one V atom on free-standing monolayer 1H-MoS2 with two neighbouring S vacancies in the upper face, at the transition state for passing through
functional: r²SCAN+rVV10
out-of-plane position relative to the sheet centre plane: 0.56 Å
Bader partial charge of vanadium: 0.89 e
V magnetic moment (Hirshfeld): 0.07 Bohr magnetons
net spin moment: 1 Bohr magnetons
shortest vanadium–molybdenum distance: 2.15 Å
shortest vanadium–sulfur distance: 2.36 Å

a-HfO2 with a surface OH coverage of 6.7 per nm², reaction OH* + HCOOH → O2CH* + H2O, simulation cell cross-section 1.19 nm²
functional: HSE06-D3(BJ)//r²SCAN+rVV10
remark: not checked against measurements; one patch of a glass that a learned potential made
ΔE_rxn (separated reactants → adsorbed products): -1.52 eV
reaction energy from the separated reactants to the separated products: -0.47 eV
by-product desorption energy: 1.05 eV

the gas-phase dissociative ionization e⁻ + MoCpMe(CO) → MoCpMe⁺ + CO + 2 e⁻
functional: PBE0-D3(BJ)//ωB97X-D3(BJ)
remark: not checked against measurements; a ground state's spin is unsure
thermochemical onset at 0 K: 7.81 eV

4H-SiC (space group P6_3mc, hexagonal), C_Si–O_C, 4H polytype, charge +2, Cs symmetry, atom: the defect's C, with 3 C as neighbours
functional: DFT-r2SCAN
highest single-atom vibrational wavenumber with all other atoms frozen: 839 cm-1
ν̃_E (intermediate-stiffness axis, all other atoms fixed): 835 cm-1
Einstein wavenumber along the softest principal axis (all other atoms fixed): 702 cm-1

(101) face of alpha-cristobalite SiO2 carrying 4.9 hydroxyls per square nanometre as single silanols, Hf atom (in C7H10HfN; bonded to N and 6 C, and to 2 O of the surface) of the adsorbed product of the step O-Hf(C5H5)(NMe2)2* → O-Hf(C5H5)(NMeCH2)* + HNMe2 (earlier: HfCp(NMe2)3 binds at O-H and loses NMe2 as HNMe2), adsorption density 0.61 nm⁻²
functional: r²SCAN ΔSCF on r²SCAN+rVV10 geometries
remark: its lab check passed, but had no case like this; its calibration, in a metal, may not carry over; the product may have lower forms; less sure for a transition metal in a compound
binding energy Eb of the hafnium 4f7/2 level with respect to the vacuum level of the surface without adsorbates (calibrated to one measured line): 21.06 eV

amorphous InGaZnO4 surface at a coverage of 6.9 OH per nm², surface Ga atom (bonded to 5 O; 4.4 Å below the adsorbate-free surface's top heavy atom) beside reacted SiH2I2 (split into SiH2 (on O), I (on Zn) and I (on In)), adsorption density 0.86 nm⁻²
functional: r²SCAN on r²SCAN+rVV10 geometries
remark: one small patch, and a learned potential made the glass; the surface is metastable, as it has a lower form; other products may be lower
Bader atomic charge q(Ga) in the electronic ground state: 1.93 e
final-state partial charge on Ga from Bader analysis, including the charge of the core hole: 2.31 e

amorphous oxide of Ga and Zn in the atomic ratio 5:1, O atom (of those within 4 Å) whose 1s level changes most at an O vacancy (charge 0)
functional: HSE06 on r²SCAN geometries
remark: such values missed their lab check; a learned potential made the glass
¹⁷O NMR quadrupolar coupling magnitude abs(C_Q), averaged over 7 sites: 4.77 MHz
¹⁷O C_Q magnitude (min of 7 sites): 2.46 MHz
maximum magnitude of the ¹⁷O quadrupolar coupling constant C_Q over 7 sites: 5.77 MHz
standard deviation (1σ) of the magnitude of the ¹⁷O quadrupolar coupling constant C_Q over 7 sites: 1.19 MHz

amorphous InGaZnO_x (In/Ga/Zn molar ratio 5/1/6), In atom (with a share of the trapped electrons; neighbours O at 2.14, 2.17 and 2.18 Å; nearest metal In at 3.07 Å; 1.49 Å from the defect) at an O vacancy (charge 0; the missing O was bonded to 4 In; nearest metals In at 1.5 Å, In at 2.1 Å, In at 2.2 Å, In at 2.6 Å and Zn at 3.7 Å)
functional: LAK on r²SCAN geometries
remark: such values missed their lab check, which had only other elements; a learned potential made the glass; the sign means little, as η is near 1
¹¹⁵In quadrupolar coupling constant C_Q: -346 MHz
EFG asymmetry parameter η: 0.85

silicon nitride cluster model SiF3-NHSiH3 in the second intermediate state of its Si–N bond-breaking reaction with H2SO4 in water, 3 further explicit waters, etchant at 1 mol/L, its parts already together, associative path; at this point: adduct
functional: ωB97M-V/SMD//B3LYP-D4
bond order (Wiberg) of the Si–N linkage to the departing fragment: 0.46
IAO-derived charge of the silicon center: 2.01 e
intrinsic atomic orbital (IAO) charge of the departing nitrogen: -0.94 e
Wiberg bond order (WBO) of the new silicon–oxygen bond: 0.64

electron-attachment-induced SiH3 loss from gas-phase In(SiH3)2 giving In(SiH3)⁻
functional: CCSD(T)//ωB97X-D3(BJ)
remark: not checked against measurements
thermochemical onset at 0 K: 0.45 eV

Hf2CuSi4 (space group Cmcm, orthorhombic), r2SCAN-relaxed structure, c < a < b
functional: r²SCAN + Boltzmann transport with a constant mean free path
remark: this method missed its lab check; so anisotropic that a polycrystal's value can lie far from the mean
apparent carrier conc. n_Hall at 295 K (from magnitude of avg. RH): 1.06 ×10²² cm⁻³
μH(295 K) per nm of mean free path: 2.57 cm²/Vs

fcc Al Σ3(111)[1-10] symmetric tilt GB (coherent twin) with O solute, interstitial, 2.89 solute atoms/nm²
functional: LAK + Landauer transport
remark: the same calculation in r2SCAN missed its lab check on pure metals' clean boundaries; the solute hardly binds there; the solute's site lies off the boundary plane; may not be converged
excess specific resistance relative to the clean boundary: 0.16 fΩ m²
AR: 0.294 fΩ m²
mean electron reflection probability: 28.8 %
Landauer conductance divided by cross-sectional area: 0.9780 ×10¹⁵ S/m²

TiO2:Zn (rutile, 1 Zn_Ti + 1 V_O in 12 f.u.), lowest-energy configuration found, zero stress, space group Pm, axes of the ideal rutile cell with a ≤ b
functional: DFT-PBEsol
remark: not checked against measurements
a-axis length: 4.609 Å
cell length b: 4.609 Å
c: 2.954 Å
V per formula unit: 31.37 Å3
largest absolute difference between a cell angle and 90°: 1.2 deg

gaseous MoH6, name: molybdenum hexahydride
functional: binary-encounter-Bethe (BEB) theory on Hartree-Fock orbitals with an ωB97M-V threshold
remark: not checked against measurements; Hartree-Fock's electronic state may differ from DFT's
k_ion (Maxwellian electrons, kBT = 2 eV): 2.2e-16 m³/s
k_ion (Maxwellian electrons, kBT = 3 eV): 1.9e-15 m³/s
k_ion (Maxwellian electrons, kBT = 5 eV): 1.3e-14 m³/s
k_ion (Maxwellian electrons, kBT = 10 eV): 6.5e-14 m³/s

elementary step Mo(H2O)(NH2)* → Mo(NH2)* + H2O* on the Mo/N termination of β-Mo2N(001)
functional: RPBE//rev-vdW-DF2
remark: the saddle is mainly another motion than the bond's breaking
activation barrier relative to the adsorbed reactant: 0.77 eV

gas-phase reaction PtF5 → PtF4 + F
functional: a collision-limit estimate on CCSD(T)//PBE0-D3(BJ) with Lindemann falloff
remark: not checked against measurements; the program warned about an electronic state; spin-orbit coupling is treated only roughly
upper-limit log10 k (k in s⁻¹) at 300 °C with 100 Pa of N2 as bath gas: 0.7